We ran transition-state theory on PBEsol with r²SCAN+rVV10's prefactor on a single rhenium adatom on the chlorine-terminated (111) surface of silicon (one chlorine atom per top-layer atom) (remark: the same calculation in r2SCAN+rVV10 missed its lab check on barriers; it has partly or wholly broken a bond of the surface) and found that its rate constant k_hop(25 °C) per path, easiest direction is 3.6e-10 s⁻¹, its rate constant k_hop(100 °C) per path, easiest direction is 9.7e-06 s⁻¹, its rate constant k_hop(250 °C) per path, easiest direction is 1.1 s⁻¹ and its rate constant k_hop(400 °C) per path, easiest direction is 700 s⁻¹.
We ran transition-state theory on r²SCAN+rVV10 on a lone Sb ad-atom on Rh(100) (remark: this method missed its lab check on barriers; the program warned about an electronic state) and found that its rate constant k_hop(25 °C) per path, easiest direction is 2.7e-06 s⁻¹, its rate constant k_hop(100 °C) per path, easiest direction is 0.011 s⁻¹, its rate constant k_hop(250 °C) per path, easiest direction is 150 s⁻¹ and its rate constant k_hop(400 °C) per path, easiest direction is 29000 s⁻¹.
We ran transition-state theory on PBEsol on a lone Y ad-atom on Hf(0001) (remark: the same calculation in r2SCAN+rVV10 missed its lab check on barriers; only a scale, as the barrier is under 3 kT) and found that its rate constant k_hop(25 °C) per path, easiest direction is 1.1e+11 s⁻¹, its rate constant k_hop(100 °C) per path, easiest direction is 1.9e+11 s⁻¹, its rate constant k_hop(250 °C) per path, easiest direction is 3.6e+11 s⁻¹ and its rate constant k_hop(400 °C) per path, easiest direction is 5.2e+11 s⁻¹.
When a lone Zn ad-atom on W(211) is calculated with transition-state theory on PBEsol (remark: the same calculation in r2SCAN+rVV10 missed its lab check on barriers), the rate constant k_hop(25 °C) per path, easiest direction is 4.6e+06 s⁻¹, the rate constant k_hop(100 °C) per path, easiest direction is 6.4e+07 s⁻¹, the rate constant k_hop(250 °C) per path, easiest direction is 1.3e+09 s⁻¹ and the rate constant k_hop(400 °C) per path, easiest direction is 6.8e+09 s⁻¹.
When an isolated Bi adatom on the bare TiC(100) surface is calculated with transition-state theory on rev-vdW-DF2 with r²SCAN+rVV10's prefactor (remark: the same calculation in r2SCAN+rVV10 missed its lab check on barriers), the rate constant k_hop(25 °C) per path, easiest direction is 2.4e+09 s⁻¹, the rate constant k_hop(100 °C) per path, easiest direction is 9.3e+09 s⁻¹, the rate constant k_hop(250 °C) per path, easiest direction is 4.4e+10 s⁻¹ and the rate constant k_hop(400 °C) per path, easiest direction is 1e+11 s⁻¹.
When a single adsorbed ruthenium atom on (111)-oriented platinum strained 3% in biaxial tension is calculated with transition-state theory on r²SCAN+rVV10 with PBEsol's prefactor (remark: not checked against measurements; the slab's magnetism may be an artefact), the rate constant k_hop(25 °C) per path, easiest direction is 160000 s⁻¹, the rate constant k_hop(100 °C) per path, easiest direction is 4.9e+06 s⁻¹, the rate constant k_hop(250 °C) per path, easiest direction is 2.5e+08 s⁻¹ and the rate constant k_hop(400 °C) per path, easiest direction is 2.2e+09 s⁻¹.
We ran transition-state theory on RPBE with r²SCAN+rVV10's prefactor on a single Na adatom on Ir(100) (remark: the same calculation in r2SCAN+rVV10 missed its lab check on barriers; only a scale, as the barrier is under 3 kT) and found that its rate constant k_hop(250 °C) per path, easiest direction is 1.2e+11 s⁻¹ and its rate constant k_hop(400 °C) per path, easiest direction is 2.3e+11 s⁻¹.
We ran transition-state theory on PBEsol on a single Mo adatom on Ti(0001) with both in-plane lattice constants reduced by 3% (remark: not checked against measurements; a lower route may have been missed; probably depends on the cell's size; the program warned about an electronic state; functionals disagree on its spin; the clean slab's structure differs between functionals; the prefactor is assumed, and may be tenfold off) and found that its rate constant k_hop(25 °C) per path, easiest direction is 1.3e+08 s⁻¹, its rate constant k_hop(100 °C) per path, easiest direction is 1.5e+09 s⁻¹, its rate constant k_hop(250 °C) per path, easiest direction is 2.4e+10 s⁻¹ and its rate constant k_hop(400 °C) per path, easiest direction is 1.2e+11 s⁻¹.
When a single Ni adatom on Al(111) with both in-plane lattice constants reduced by 1.5% is calculated with transition-state theory on PBEsol with r²SCAN+rVV10's prefactor (remark: not checked against measurements), the rate constant k_hop(25 °C) per path, easiest direction is 1.1e+11 s⁻¹.
When a lone Ir ad-atom on Au(100) is calculated with transition-state theory on RPBE with r²SCAN+rVV10's prefactor (remark: the same calculation in r2SCAN+rVV10 missed its lab check on barriers; the adatom is metastable, as it's lower once it enters or rearranges the surface; functionals disagree on its spin), the rate constant k_hop(25 °C) per path, easiest direction is 7.9e-12 s⁻¹, the rate constant k_hop(100 °C) per path, easiest direction is 4.5e-07 s⁻¹, the rate constant k_hop(250 °C) per path, easiest direction is 0.12 s⁻¹ and the rate constant k_hop(400 °C) per path, easiest direction is 120 s⁻¹.
When a single Cr adatom on one-layer WSe2 is calculated with transition-state theory on r²SCAN+rVV10 (remark: this method missed its lab check on barriers; only a scale, as the barrier is under 3 kT), the rate constant k_hop(400 °C) per path, easiest direction is 2.8e+11 s⁻¹.
When an isolated Cl adatom on a 1T-HfS2 monolayer is calculated with transition-state theory on r²SCAN+rVV10 (remark: this method missed its lab check on barriers; the prefactor is assumed, and may be tenfold off), the rate constant k_hop(25 °C) per path, easiest direction is 3.7e+09 s⁻¹, the rate constant k_hop(100 °C) per path, easiest direction is 2e+10 s⁻¹, the rate constant k_hop(250 °C) per path, easiest direction is 1.6e+11 s⁻¹ and the rate constant k_hop(400 °C) per path, easiest direction is 5.2e+11 s⁻¹.
When an isolated N adatom on the bare TaC(100) surface is calculated with transition-state theory on rev-vdW-DF2 with r²SCAN+rVV10's prefactor (remark: the same calculation in r2SCAN+rVV10 missed its lab check on barriers), the rate constant k_hop(25 °C) per path, easiest direction is 4.3e-10 s⁻¹, the rate constant k_hop(100 °C) per path, easiest direction is 1.4e-05 s⁻¹, the rate constant k_hop(250 °C) per path, easiest direction is 2.1 s⁻¹ and the rate constant k_hop(400 °C) per path, easiest direction is 1600 s⁻¹.
We ran transition-state theory on PBEsol with r²SCAN+rVV10's prefactor on an isolated P adatom on a 1T-ZrS2 monolayer (remark: the same calculation in r2SCAN+rVV10 missed its lab check on barriers) and found that its rate constant k_hop(25 °C) per path, easiest direction is 340000 s⁻¹, its rate constant k_hop(100 °C) per path, easiest direction is 7.8e+06 s⁻¹, its rate constant k_hop(250 °C) per path, easiest direction is 2.7e+08 s⁻¹ and its rate constant k_hop(400 °C) per path, easiest direction is 2e+09 s⁻¹.
When a single Mn adatom on Cu(110) under 3% of biaxial tension is calculated with transition-state theory on RPBE with r²SCAN+rVV10's prefactor (remark: not checked against measurements; the adatom is metastable, as it's lower once it enters or rearranges the surface; only a scale, as the barrier is under 3 kT), the rate constant k_hop(250 °C) per path, easiest direction is 1.3e+11 s⁻¹ and the rate constant k_hop(400 °C) per path, easiest direction is 2.4e+11 s⁻¹.
We ran transition-state theory on r²SCAN+rVV10 on an isolated Na adatom on siloxane-terminated α-quartz SiO2(0001) (remark: this method missed its lab check on barriers; the search for paths was incomplete; a saddle lies slightly off the traced path; the prefactor is assumed, and may be tenfold off) and found that its rate constant k_hop(25 °C) per path, easiest direction is 2.9e+11 s⁻¹.
When a single W adatom on bare CoSi2(111), ending in a Si-Co-Si trilayer is calculated with transition-state theory on rev-vdW-DF2 with r²SCAN+rVV10's prefactor (remark: the same calculation in r2SCAN+rVV10 missed its lab check on barriers), the rate constant k_hop(25 °C) per path, easiest direction is 4.1e-34 s⁻¹, the rate constant k_hop(100 °C) per path, easiest direction is 7.7e-25 s⁻¹, the rate constant k_hop(250 °C) per path, easiest direction is 2.9e-14 s⁻¹ and the rate constant k_hop(400 °C) per path, easiest direction is 2.1e-08 s⁻¹.
When a single Ir adatom on monolayer 1T-SnS2 is calculated with transition-state theory on HSE06//r²SCAN+rVV10 (remark: the same calculation in r2SCAN+rVV10 missed its lab check on barriers; the prefactor is assumed, and may be tenfold off), the rate constant k_hop(25 °C) per path, easiest direction is 1.3e-27 s⁻¹, the rate constant k_hop(100 °C) per path, easiest direction is 1.6e-19 s⁻¹, the rate constant k_hop(250 °C) per path, easiest direction is 2.7e-10 s⁻¹ and the rate constant k_hop(400 °C) per path, easiest direction is 3.8e-05 s⁻¹.
When an isolated C adatom on the bare NiAl(110) surface is calculated with transition-state theory on RPBE (remark: the same calculation in r2SCAN+rVV10 missed its lab check on barriers; the prefactor is assumed, and may be tenfold off), the rate constant k_hop(25 °C) per path, easiest direction is 2.9e-16 s⁻¹, the rate constant k_hop(100 °C) per path, easiest direction is 1.8e-10 s⁻¹, the rate constant k_hop(250 °C) per path, easiest direction is 0.00078 s⁻¹ and the rate constant k_hop(400 °C) per path, easiest direction is 4.0 s⁻¹.
When a lone Al ad-atom on Re(0001) is calculated with transition-state theory on r²SCAN+rVV10 (remark: this method missed its lab check on barriers), the rate constant k_hop(25 °C) per path, easiest direction is 2.2e+08 s⁻¹, the rate constant k_hop(100 °C) per path, easiest direction is 1.6e+09 s⁻¹, the rate constant k_hop(250 °C) per path, easiest direction is 1.5e+10 s⁻¹ and the rate constant k_hop(400 °C) per path, easiest direction is 5.3e+10 s⁻¹.
We ran transition-state theory on PBEsol with r²SCAN+rVV10's prefactor on a single N adatom on Zn(0001) (remark: the same calculation in r2SCAN+rVV10 missed its lab check on barriers) and found that its rate constant k_hop(25 °C) per path, easiest direction is 12000 s⁻¹, its rate constant k_hop(100 °C) per path, easiest direction is 770000 s⁻¹, its rate constant k_hop(250 °C) per path, easiest direction is 9.5e+07 s⁻¹ and its rate constant k_hop(400 °C) per path, easiest direction is 1.4e+09 s⁻¹.
We ran transition-state theory on r²SCAN+rVV10 with rev-vdW-DF2's prefactor on Mg/β-Mo2N(001) (single adatom, clean surface) (remark: this method missed its lab check on barriers; the slab's magnetism may be an artefact) and found that its rate constant k_hop(25 °C) per path, easiest direction is 250000 s⁻¹, its rate constant k_hop(100 °C) per path, easiest direction is 7.4e+06 s⁻¹, its rate constant k_hop(250 °C) per path, easiest direction is 3.6e+08 s⁻¹ and its rate constant k_hop(400 °C) per path, easiest direction is 3e+09 s⁻¹.
We ran transition-state theory on rev-vdW-DF2 on a single Mn adatom on monolayer h-BN under 1.5% of biaxial tension (remark: the same calculation in r2SCAN+rVV10 missed its lab check on barriers; a barrier under about 0.01 eV isn't resolved; a closer site of lower spin may have been missed; the prefactor is assumed, and may be tenfold off; only a scale, as the barrier is under 3 kT) and found that its rate constant k_hop(25 °C) per path, easiest direction is 6e+12 s⁻¹, its rate constant k_hop(100 °C) per path, easiest direction is 7.5e+12 s⁻¹, its rate constant k_hop(250 °C) per path, easiest direction is 1.1e+13 s⁻¹ and its rate constant k_hop(400 °C) per path, easiest direction is 1.4e+13 s⁻¹.
When a lone Mg ad-atom on Nb(110) is calculated with transition-state theory on r²SCAN+rVV10 (remark: this method missed its lab check on barriers; only a scale, as the barrier is under 3 kT), the rate constant k_hop(25 °C) per path, easiest direction is 1e+11 s⁻¹, the rate constant k_hop(100 °C) per path, easiest direction is 1.8e+11 s⁻¹, the rate constant k_hop(250 °C) per path, easiest direction is 3.3e+11 s⁻¹ and the rate constant k_hop(400 °C) per path, easiest direction is 4.6e+11 s⁻¹.
When a single In adatom on Pd(111) is calculated with transition-state theory on RPBE with PBEsol's prefactor (remark: the same calculation in r2SCAN+rVV10 missed its lab check on barriers; the slab's magnetism may be an artefact; only a scale, as the barrier is under 3 kT), the rate constant k_hop(100 °C) per path, easiest direction is 1.1e+11 s⁻¹, the rate constant k_hop(250 °C) per path, easiest direction is 2.3e+11 s⁻¹ and the rate constant k_hop(400 °C) per path, easiest direction is 3.4e+11 s⁻¹.
When Pt adatom on θ-TaN(0001) with 1 ML NH at the next N sites is calculated with transition-state theory on rev-vdW-DF2 (remark: the same calculation in r2SCAN+rVV10 missed its lab check on barriers; an idealized termination; the prefactor is assumed, and may be tenfold off), the rate constant k_hop(25 °C) per path, easiest direction is 1.2e+09 s⁻¹, the rate constant k_hop(100 °C) per path, easiest direction is 8.6e+09 s⁻¹, the rate constant k_hop(250 °C) per path, easiest direction is 8.5e+10 s⁻¹ and the rate constant k_hop(400 °C) per path, easiest direction is 3.2e+11 s⁻¹.
When a single Zn adatom on one-layer MoSe2 is calculated with transition-state theory on rev-vdW-DF2 with r²SCAN+rVV10's prefactor (remark: the same calculation in r2SCAN+rVV10 missed its lab check on barriers; only a scale, as the barrier is under 3 kT), the rate constant k_hop(25 °C) per path, easiest direction is 5e+11 s⁻¹, the rate constant k_hop(100 °C) per path, easiest direction is 5.6e+11 s⁻¹, the rate constant k_hop(250 °C) per path, easiest direction is 6.4e+11 s⁻¹ and the rate constant k_hop(400 °C) per path, easiest direction is 6.8e+11 s⁻¹.
We ran transition-state theory on RPBE with r²SCAN+rVV10's prefactor on a single Ag adatom on Mo(110) with both in-plane lattice constants reduced by 1.5% (remark: not checked against measurements) and found that its rate constant k_hop(25 °C) per path, easiest direction is 3.9e+09 s⁻¹ and its rate constant k_hop(100 °C) per path, easiest direction is 1.1e+10 s⁻¹.
When a single adatom of Co on Ru(0001) with one quarter of its top-layer sites taken by Ir is calculated with transition-state theory on PBEsol with r²SCAN+rVV10's prefactor (remark: not checked against measurements; the added element's arrangement is assumed), the rate constant k_hop(25 °C) per path, easiest direction is 1.6e+07 s⁻¹, the rate constant k_hop(100 °C) per path, easiest direction is 1.8e+08 s⁻¹, the rate constant k_hop(250 °C) per path, easiest direction is 2.8e+09 s⁻¹ and the rate constant k_hop(400 °C) per path, easiest direction is 1.3e+10 s⁻¹.
When a single Zn adatom on Ge(100)-(2×1), with one H on each dimer atom is calculated with transition-state theory on r²SCAN+rVV10 (remark: this method missed its lab check on barriers), the rate constant k_hop(25 °C) per path, easiest direction is 1.4e+09 s⁻¹, the rate constant k_hop(100 °C) per path, easiest direction is 6.5e+09 s⁻¹, the rate constant k_hop(250 °C) per path, easiest direction is 3.6e+10 s⁻¹ and the rate constant k_hop(400 °C) per path, easiest direction is 9.2e+10 s⁻¹.
We ran transition-state theory on RPBE with rev-vdW-DF2's prefactor on an isolated Sb adatom on the bare RuAl(110) surface (remark: the same calculation in r2SCAN+rVV10 missed its lab check on barriers) and found that its rate constant k_hop(25 °C) per path, easiest direction is 33 s⁻¹, its rate constant k_hop(100 °C) per path, easiest direction is 4900 s⁻¹, its rate constant k_hop(250 °C) per path, easiest direction is 1.5e+06 s⁻¹ and its rate constant k_hop(400 °C) per path, easiest direction is 3.5e+07 s⁻¹.
We ran transition-state theory on r²SCAN+rVV10 on a single Nb adatom on Ag(111) (remark: this method missed its lab check on barriers; only a scale, as the barrier is under 3 kT) and found that its rate constant k_hop(25 °C) per path, easiest direction is 6.7e+11 s⁻¹, its rate constant k_hop(100 °C) per path, easiest direction is 7.7e+11 s⁻¹, its rate constant k_hop(250 °C) per path, easiest direction is 9.2e+11 s⁻¹ and its rate constant k_hop(400 °C) per path, easiest direction is 1e+12 s⁻¹.